r2SCAN+rVV10 predicts that NiPSe$_3$ in C2/m (remark: not the ground state; without LO-TO splitting) has an ω$_{max}$(Γ) of 505 cm-1.